compound	system	method	remark	result
a free-standing (101) film of 6 cation layers cut from polar orthorhombic (Pca21) Hf0.5Zr0.5O2	polar axis c, Hf and Zr in alternate planes, with 1 × (F⁻ added on the positive face and O replaced by F on the negative face) per 37 Å² cell	HSE06 on r²SCAN+rVV10 geometries	not checked against measurements; the k-mesh can miss a band edge	electron affinity E_vac − E_C (bulk E_C, surface with positive bound polarization charge) 2.40 eV; χ (bulk CBM, P⁻ surface) 2.69 eV
freestanding (011)-oriented nonpolar Pbcn ZrO2 thin film with a thickness of 8 cation layers	indexing cell 5.0 Å × 5.6 Å × 5.2 Å, H2O uptake of 2 per 38 Å² per side	one-shot HSE06 on r²SCAN+rVV10 orbitals and geometries	not checked against measurements; the Pbcn crystal isn't quite a minimum; it may have no barrier to the lower form; sensitive to the arrangement of H; only metastable; the k-mesh can miss a band edge	electron affinity E_vac − E_C (bulk E_C, avg. of both faces) 1.63 eV
unsupported 8-cation-layer HfO2 (-101) slab cleaved from the monoclinic P21/c phase	O → 2 Cl substitution, 1 per 35 Å² on each side	r²SCAN+rVV10	not checked against measurements; the k-mesh can miss a band edge	electron affinity E_vac − E_C (bulk E_C, avg. of both faces) 4.43 eV